Calculated properties

Crystal	Space group	System	Functional	Remark	Result
trigonal Ca6Sn2O	P-3m1	neutral antisite Sn on the Ca sublattice, 27-atom cell, from the pure elements	GGA-PBEsol	-	formation energy 0.36 eV
tetragonal Sr4MnSnO8	P4/mmm	Se-on-O substitution (next to 1 Sn), 1 in 16	r²SCAN	not the ground state	lattice constant a 3.960 Å; lattice constant c 13.31 Å; mean distance from the doped site to its nearest neighbour 2.772 Å; change in volume per atom 7.375 %